Q: What does CCSD(T)//ωB97X-D3(BJ) give for the gas-phase dissociative electron attachment e⁻ + ZrCp → Zr⁻ + Cp (remark: not checked against measurements; a ground state's spin is unsure; an atom's spin-orbit lowering may be too small)?
A: The thermodynamic threshold (T = 0 K) is 3.72 eV.

Task: estimate the HSE06 on r2SCAN geometries result for an O atom (bonded to 1 In, 1 Ga and 1 Zn at 1.81 to 2.15 Å) in amorphous In-Ga-Zn oxide (In:Ga:Zn = 1:1:4) (defect-free, quenched sample 3) (remark: such values missed their lab check; a learned potential made the glass).
Answer: ¹⁷O NMR quadrupolar coupling parameter C_Q 5.02 MHz

Task: estimate the HSE06 ΔSCF on r2SCAN+rVV10 geometries result for an N atom (in a molecule with no bond to the surface; bonded to 2 C) of intact adsorbed 1,2,4-triazole on amorphous SiO2 with 4.1 Si-CH3 per nm² (coverage 0.69 per nm²) (remark: its lab check passed, but had no case like this; one small patch, and a learned potential made the glass).
Answer: nitrogen 1s ionisation energy referred to the adsorbate-free surface's vacuum level after calibration against a single measured line 403.46 eV

Q: What does ωB97M-V//ωB97X-D3(BJ) give for CF3⁻ formation by gas-phase elimination of atomic O from CF3O⁻ (parent molecule: trifluoromethoxy radical) (remark: not checked against measurements)?
A: The reaction energy for dissociation at 0 K is 6.90 eV.

Q: What does rev-vdW-DF2 give for the Ni(CO)4/NiAl(110) adsorption system (Al/Ni-terminated, 4.3 CO/nm² preadsorbed) (0.94 nm² cell) (remark: an adsorbed state may be short-lived; it may split as it lands)?
A: The q_ads (Bader) is -0.70 e, the work function change upon adsorption, ΔΦ is -0.26 eV and the maximum harmonic vibrational wavenumber of the adsorbate is 2074 cm^-1.

Task: estimate the r2SCAN+rVV10 result for a free-standing (100) slab of tetragonal (P42/nmc) HfO2 with 8 cation layers (indexed on a 3.6 × 3.6 × 5.2 Å cell, with 1 × (O replaced by NH) on each face per 37 Å² cell) (remark: not checked against measurements; the film left that phase as it relaxed, and what it became depends on the search).
Answer: effective coordination number (ECN) in cation layer 1 from the surface, top and bottom averaged 5.7, effective coordination number (ECN) in cation layer 2 from the surface, top and bottom averaged 6.5, effective coordination number (ECN) in cation layer 3 from the surface, top and bottom averaged 6.3 and effective coordination number (ECN) in cation layer 4 from the surface, top and bottom averaged 6.4

Q: What does HSE06 on r2SCAN geometries give for a Ga atom (bonded to 4 O; 3.80 Å from the defect) at an O vacancy holding one H (charge +1; as H on metal; the missing O was bonded to 3 Ga; nearest metals Ga at 1.7 Å, Ga at 2.0 Å, Ga at 2.0 Å, Ga at 2.9 Å and Ga at 3.1 Å) in Ga2O3 with an amorphous structure (remark: such values missed their lab check; a learned potential made the glass; the sign means little, as η is near 1)?
A: The C_Q (e²qQ/h) of ⁷¹Ga is -2.9 MHz.

Q: What does detailed balance with unit sticking on r2SCAN+rVV10//rev-vdW-DF2 give for BH2Br on Mo(321) (remark: the same calculation in rev-vdW-DF2 missed its lab check on binding energies; some starts fell apart, so it may be short-lived)?
A: The log10 of the rate constant for desorption in s⁻¹ at 200 °C is -16.9, the log10 of the rate constant for desorption in s⁻¹ at 300 °C is -11.0 and the log10 of the rate constant for desorption in s⁻¹ at 400 °C is -6.9.

Q: What does r2SCAN ΔSCF on r2SCAN+rVV10 geometries give for a surface O atom (bonded to H and Ga, and to Hf of the adsorbate; 0.7 Å below the adsorbate-free surface's top heavy atom) beside intact adsorbed HfCl4 on amorphous InGaZnO4 surface with OH at an areal density of 6.9 nm⁻² (coverage 0.86 per nm²) (remark: its lab check passed, but had no case like this; one small patch, and a learned potential made the glass; the surface is metastable, as it has a lower form; a bond of the surface opens)?
A: The oxygen 1s ionisation energy referred to the adsorbate-free surface's vacuum level after calibration against a single measured line is 536.83 eV, the O 1s binding energy shift relative to the substrate peak is 2.28 eV, the initial-state component of the O 1s binding energy shift with respect to the substrate line is 0.95 eV and the O 1s final-state shift vs. the substrate line is 1.33 eV.

Task: estimate the transition-state theory on r2SCAN on r2SCAN+rVV10 geometries result for one HF molecule in organosilicate glass (SiCOH) in porous form (methyl:Si = 2:3, cell formula Si27C18O45H54) (remark: not checked against measurements; the glass is a bond-switching model; uncertain by an order of magnitude or more; a real film may be far more permeable; in some cells the top is approximate, as no saddle converged, or a lower path may be missing, or one of the path's saddles is unconfirmed, so the barrier may be too low).
Answer: log10 permeability in mol/(m s Pa) at 200 °C (dilute-gas limit, median of 5 cells) -12.1 and log10 permeability in mol/(m s Pa) at 400 °C (dilute-gas limit, median of 5 cells) -12.4

Task: estimate the r2SCAN result for aluminum-doped zinc blende Ga0.75Sc0.25N, 50 at.% on the cation sublattice (stress-free, one quasi-random Al24Sc12Ga12N48 cell) (remark: not checked against measurements).
Answer: energy difference from the wurtzite phase, E − E_wurtzite 75.6 meV per formula unit

Q: What does rev-vdW-DF2 give for Ti(N(CH3)2)2(HCl)(NH2)Cl adsorbed on N/Ti-terminated TiN(100) (remark: this method missed its lab check)?
A: The formation energy with Ti(s), CH4(g), NH3(g), HCl(g) and H2(g) as reference species is -2.82 eV.

Task: estimate the rev-vdW-DF2 on r2SCAN+rVV10 geometries result for the reaction Hf-O + H2O → Hf-OH + H-O of one molecule with one Hf-O bond in amorphous HfSiO4 (at one 2.01 Å bond picked for a low transition state, with the attacked Hf bonded to 6 O, and the leaving O to 1 Si and 1 Hf at an angle of 103° to the bond) (remark: the same calculation in r2SCAN+rVV10 missed its lab check on reaction energies; a learned potential made the glass; other bonds change too; the search is unsure in glasses with a metal; the attacked bond doesn't fully break).
Answer: product-state energy with the free molecule plus empty glass as the zero of energy (negative = more stable) -1.30 eV

Q: What does HSE06 on r2SCAN geometries give for an In atom (bonded to 6 O; 3.40 Å from the defect) at interstitial H (charge -1; as a hydroxyl; nearest metals Zn at 2.3 Å, Zn at 2.4 Å, Zn at 2.5 Å, In at 2.8 Å and Zn at 3.0 Å) in amorphous In-Zn oxide (In:Zn = 1:2) (remark: such values missed their lab check, which had only other elements; a learned potential made the glass; metals trap two of the electrons, and in HSE06 such forms are almost never as stable as charge +1)?
A: The ¹¹⁵In quadrupolar coupling constant C_Q is 278 MHz.

Q: What does ωB97M-V//ωB97X-D3(BJ) give for gaseous nBu (name: butyl radical) (remark: not checked against measurements; the ion is at best metastable)?
A: The anion VDE is 0.43 eV.

Q: What does ωB97M-V//ωB97X-D3(BJ) give for gaseous GaMe(NiPr2)⁻ (anion of: (diisopropylamido)(methyl)gallium)?
A: The ground state multiplicity M is 1.

Task: estimate the scalar-relativistic Hartree-Fock result for a single gas-phase pair of neutral B and Sb atoms (lowest electronic state found, spin-unrestricted) (remark: unlike r2SCAN's).
Answer: number of unpaired electrons (nα − nβ) at r = 0.125 Å 2, number of unpaired electrons (nα − nβ) at r = 1.6 Å 2 and number of unpaired electrons (nα − nβ) at r = 2 Å 0.00

Task: estimate the r2SCAN result for Mn substitution for Ti at the (011) TB of C54 TiSi2 (substituting on the most compressed Ti site, one solute atom per 1.13 nm², with a the shortest axis and c the longest) (remark: not checked against measurements).
Answer: E_seg vs. substitutional solute in bulk TiSi2 (E_seg < 0: segregation favored) 0.03 eV

Task: estimate the r2SCAN+rVV10 result for a single molybdenum adatom on cobalt (0001) subjected to 3% in-plane biaxial compression (remark: this method missed its lab check on metal adatoms).
Answer: E_ads (vs. isolated atom, negative = bound) -3.384 eV

Task: estimate the r2SCAN ΔSCF on r2SCAN+rVV10 geometries result for a surface O atom (bonded to 2 Al, and to Si of the adsorbate; accepting an H bond from O; 0.1 Å above the adsorbate-free surface's top heavy atom) beside the adsorbed product of the step O-H* + SiH2(NEt2)2 → O-SiH2(NEt2)* + HNEt2 on hydroxyl-covered (0001) face of alpha-Al2O3 bearing 15.3 bridged OH groups per square nanometre (coverage 0.73 per nm²) (remark: its lab check passed, but had no case like this; the product may have lower forms).
Answer: oxygen 1s ionisation energy referred to the adsorbate-free surface's vacuum level after calibration against a single measured line 535.17 eV, O 1s binding energy shift relative to the substrate peak 0.93 eV, initial-state component of the O 1s binding energy shift with respect to the substrate line 0.65 eV and O 1s final-state shift vs. the substrate line 0.28 eV

Task: estimate the r2SCAN result for an O atom (bonded to 1 In and 3 Zn; 3.26 Å from the defect) at an O vacancy holding one H (charge +1; as H on metal; the missing O was bonded to 2 In and 2 Zn; nearest metals Zn at 1.8 Å, Zn at 2.3 Å, In at 2.5 Å, In at 2.6 Å and Zn at 2.8 Å) in amorphous InZnO_x (In/Zn = 1/3) (remark: such values missed their lab check; a learned potential made the glass).
Answer: ¹⁷O NMR quadrupolar coupling parameter C_Q -2.48 MHz and electric-field-gradient (EFG) asymmetry η 0.88

Task: estimate the r2SCAN on r2SCAN+rVV10 geometries result for intact adsorbed HNMe2 on bare MgO(100) (coverage 0.71 per nm²).
Answer: ΔE_vac relative to the adsorbate-free surface -0.40 eV

Q: What does harmonic transition-state theory on RPBE//rev-vdW-DF2 give for H loss from cyclo[CH2CH2CH2CH2CH2CH2CH2CH]* to the surface, giving cyclo[CH2CH2CH2CH2CH2CH2CHCH]* + H*, on Ru(0001)?
A: The log10 of the rate constant of the forward reaction in s⁻¹ at 200 °C is 13.0, the log10 of the rate constant of the forward reaction in s⁻¹ at 300 °C is 13.1, the log10 of the rate constant of the forward reaction in s⁻¹ at 400 °C is 13.1 and the base-10 logarithm of the per-site reverse rate constant in s⁻¹ at 300 °C and unit coverages is 4.4.

Q: What does PBEsol on r2SCAN+rVV10 geometries give for Ti on the Hf sublattice at the 180° domain boundary on (100) in polar orthorhombic Hf0.5Zr0.5O2 (Pca2_1, No. 29) (with the tetragonal pattern reversed and the polar layers in register, cations ordered in planes that alternate along c, charge 0, defect at (0, 0, 0) of the non-polar parent's cell, one defect per 51 Å² of wall) (remark: not checked against measurements; the wall slides freely from some places; the wall is held partway through a step, so it depends on the defects' spacing)?
A: The energy of attraction between the defect and the domain wall (negative if they repel) is 0.122 eV.

Q: What does binary-encounter-Bethe (BEB) theory on Hartree-Fock orbitals with an ωB97M-V threshold give for gaseous InHBr2 (name: dibromohydridoindium) (remark: not checked against measurements)?
A: The ⟨σ_ion v⟩ for Maxwellian electrons at kT_e = 2 eV is 3.8e-16 m³/s, the ⟨σ_ion v⟩ for Maxwellian electrons at kT_e = 3 eV is 3.2e-15 m³/s, the ⟨σ_ion v⟩ for Maxwellian electrons at kT_e = 5 eV is 2e-14 m³/s and the ⟨σ_ion v⟩ for Maxwellian electrons at kT_e = 10 eV is 9.7e-14 m³/s.

Q: What does r2SCAN+rVV10//PBE0-D3(BJ) give for the gas-phase reaction C2H4 → CH2CH + H?
A: The heat of reaction, ΔH, at 298 K is 439.2 kJ mol⁻¹.

Q: What does PBE0-D3(BJ) give for the gas-phase reaction GeMe3(NMe2) → GeHMe3 + MeN=CH2 (remark: not checked against measurements)?
A: The single-step barrier height in enthalpy at 298 K is 329.6 kJ mol⁻¹ and the one-step activation entropy at 298 K and 1 bar is 0 J/(mol K).

Q: What does PBE0-D3(BJ)/SMD//B3LYP-D4 give for the aqueous cleavage of the Si-N bond of Si(OH)F2-NHSiH3 (a cluster model of silicon nitride) by H3PO4 (3 further explicit waters, etchant at 1 mol/L, associative path) (remark: this method missed its lab check; ωB97M-V's Si-N barriers are far below those from measured etch rates)?
A: The free energy of activation ΔG_act (25 °C, max. rise from reactants or any prior minimum) is 27.3 kJ mol⁻¹ and the log10 of the reaction rate per bond in 1/s from the Eyring equation at 25 °C with 1 M etchant is 8.0.

Task: estimate the PBEsol ΔSCF on r2SCAN+rVV10 geometries result for a C atom (in C6H18HfN3; bonded to 3 H and N; one of 6 alike) of the adsorbed product of the step O-H* + Hf(NMe2)4 → O-Hf(NMe2)3* + HNMe2 on germanium (100) surface (2×1) whose dimers each carry one hydrogen atom and one OH group, with all the groups on the same side of the row (coverage 0.78 per nm²) (remark: not checked against measurements; the product may have lower forms).
Answer: C 1s ΔBE (ref.: C bound to 3 H and 1 N in gaseous Hf[N(CH3)2]4) -0.75 eV

Task: estimate the ωB97X-D3(BJ) result for gaseous ScBr3⁻ (doublet, anion of: scandium tribromide).
Answer: harm. freq. (mode 1/6, ascending) 52 cm^-1, harm. freq. (mode 2/6, ascending) 53 cm^-1, harm. freq. (mode 3/6, ascending) 74 cm^-1, harm. freq. (mode 4/6, ascending) 171 cm^-1, harm. freq. (mode 5/6, ascending) 316 cm^-1 and harm. freq. (mode 6/6, ascending) 316 cm^-1

Task: estimate the DD-PBE0 result for one F atom replacing one O atom in amorphous In-Ga-Zn oxide (In:Ga:Zn atomic ratio 1:3:6) (at an O site originally bonded to Ga at 1.87 Å, Ga at 1.92 Å, Zn at 2.02 Å, In at 2.42 Å, Fermi level at the conduction band minimum, against ½F2 and ½O2) (remark: a learned potential made the glass; not checked against measurements; one site in one model; may include the glass's own relaxation; the ion has left its site, so it's more like an interstitial near a neutral vacancy).
Answer: defect formation energy E^f[X^q] for q = -1 0.20 eV

Q: What does PBE0-D3(BJ) give for the gas-phase reaction [InMe2(NH2)]2 → 2 InMe2(NH2) (remark: not checked against measurements)?
A: The ΔH_diss at 298 K is 202.5 kJ mol⁻¹ and the reaction entropy ΔSr (298 K, 1 bar) is 222 J/(mol K).